When Li5AgAs2 (Pmmn) is calculated with hybrid DFT (HSE06), the volume is 16.4 Å^3/atom.
We ran r2SCAN+rVV10 on cubic La3 Sn1 (No. 223) and found that its magnetization M is 0.28 μ_B/atom.